reaction Ru(dmbd)(CO)3* → Ru(dmbd)(CO)2* + CO* on Ru(0001) precovered with 3.8 CO per nm², 1.59 nm² cell, dmbd: 2,3-dimethylbutadiene by optB88-vdW//rev-vdW-DF2 (remark: the same calculation in rev-vdW-DF2 missed its lab check on clean surfaces' barriers; a ligand is bound by another atom than usual; an adsorbed state may be short-lived) => activation barrier from the adsorbed reactant 0.28 eV
dissociation of adsorbed Rh(C2H4)(acac) into adsorbed Rh(C2H4) and adsorbed acetylacetonate on the (100) surface of Rh, acac: acetylacetonate by r2SCAN+rVV10//rev-vdW-DF2 (remark: the same calculation in rev-vdW-DF2 missed its lab check) => activation barrier from the adsorbed reactant 0.44 eV
reaction Hf(NH3)CpCl2* → HfCpCl2* + NH3* on Hf/N-terminated HfN(100) by r2SCAN+rVV10//rev-vdW-DF2 (remark: the same calculation in rev-vdW-DF2 missed its lab check) => activation barrier from the adsorbed reactant 0.13 eV
reaction Mo(CH2CHCH2)Cp(CO)2* → Mo(CH2CCH2)Cp(CO)2* + H* on Mo(321) precovered with 1.8 (Cp) per nm², 1.67 nm² of surface per periodic cell by optB88-vdW//rev-vdW-DF2 (remark: the same calculation in rev-vdW-DF2 missed its lab check on clean surfaces' barriers; an adsorbate's ring lies on the surface, and has nearly left its metal; it may split as it lands) => activation barrier from the adsorbed reactant 1.18 eV